r2SCAN with HSE06 band edges gives N incorporated on the O sublattice in AlYTeO₆ (P3̄1c) (growth conditions giving the lowest defect formation energy) (remark: further charges may be stable) a formation energy (charge +3, Fermi level at VBM) of 1.20 eV, a formation energy (charge +2, Fermi level at VBM) of 1.95 eV, a formation energy (charge +1, Fermi level at VBM) of 3.19 eV, a formation energy (charge 0, Fermi level at VBM) of 4.27 eV and a formation energy (charge -1, Fermi level at VBM) of 7.32 eV. HSE06 predicts that the O–Ge complex (Oᵢ–Ge_Ga) in beta-Ga₂O₃ (C2/m) has an association energy for Fermi level at the host's own trapped hole's level (> 0 is attractive) of -0.61 eV, an association energy for EF at midgap (> 0 is attractive) of -0.01 eV, an association energy for EF at the CBM (> 0 is attractive) of 1.20 eV and an association energy for neutral pair from neutral constituents (> 0 is attractive) of 1.21 eV. r2SCAN+U gives Mn₃Sr₄O₁₀ (Cmce) a formation energy of -2.6 eV/atom. r2SCAN predicts that the FeGe₂(001) surface (C2/m) (terminated by Ge over Fe) has an outward relaxation of surface Ge atoms relative to the slab center of -0.27 Å. DD-RSH-CAM gives Ga on the N site in GaLa₂N₃ (C2/c) (Wyckoff position 4e at (0, 0.99, 0.25)) (remark: further charges may be stable) a (0/4+) charge transition level above the VBM of 1.64 eV, a (0/4+) charge transition level below the CBM of 1.08 eV, a (1−/0) charge transition level above the VBM of 1.91 eV, a (1−/0) charge transition level below the CBM of 0.81 eV, a (2−/1−) charge transition level above the VBM of 2.40 eV and a (2−/1−) charge transition level below the CBM of 0.32 eV. r2SCAN+rVV10 gives GaPt₃O₈ (R3̄m) a work function of the layer of 7.67 eV, a single-layer total magnetization of 1 μB per formula unit, a monolayer thickness excluding van der Waals radii of 1.92 Å, a relaxation strain of the exfoliated layer of -0.4 %, a centre-to-centre layer separation in the crystal of 4.23 Å and a distance of closest approach between atoms of different layers of 2.94 Å. r2SCAN on a learned potential's paths gives Ag hopping between interstitial positions in wurtz-stannite CdAg₂GeS₄ (ion charge: 1, path: the easiest) a migration barrier of 0.24 eV. r2SCAN predicts that the CuCaBaO₃(001) surface (C2/m) (terminated by Ba over O) (remark: The ionisation energy lies outside the usual range, so it may be wrong) has a surface energy of 0.9 J/m^2. r2SCAN+U+rVV10 predicts that the (10-13) surface of TiBr2 (P-3m1) (ending in Br over Br, Ti and Br, from the bulk band edges) has a VBM depth below vacuum of 5.7 eV. r2SCAN+U gives the MnCa₅O₆(201) surface (C2/m) (terminated by half a plane of Mn over O, from the bulk band edges) a VBM depth below vacuum of 3.7 eV. r2SCAN predicts that the (001) surface of NbVO5 (P4/nmm) (ending in O over Nb and 4 O, from the bulk band edges) has an electron affinity of 6.8 eV. HSE06 gives the F–Sr complex (Fᵢ–Sr_Hf) in baddeleyite-type HfO₂ (remark: Sr_Hf–F_i can rearrange into a lower defect) a metastable (3−/2−) charge transition level above the VBM of 1.88 eV and a metastable (3−/2−) charge transition level below the CBM of 3.80 eV. r2SCAN gives the AlMnRu₂(100) surface (Fm3̄m) (terminated by MnAl over 2 Ru) a work function of 3.4 eV. r2SCAN with HSE06 band edges predicts that Nb on Li's site in ilmenite-type LiNbO3 (R-3) (remark: further charges may be stable) has a no. of unpaired electrons for defect charge +4 of 0.00, a no. of unpaired electrons for defect charge +3 of 1, a no. of unpaired electrons for defect charge +2 of 2, a no. of unpaired electrons for defect charge +1 of 3, a no. of unpaired electrons for defect charge -2 of 0.00 and a no. of unpaired electrons for defect charge -3 of 1. r2SCAN gives ordered BeSiAs₀.₅P₁.₅ (C2) an E_hull of 4 meV/atom, a cohesive energy of 4.15 eV/atom and a density of 2.92 g/cc. HSE06 predicts that PbMo₂O₁₁Se₂ (P1̄) has a computed monolayer energy gap of 3.74 eV.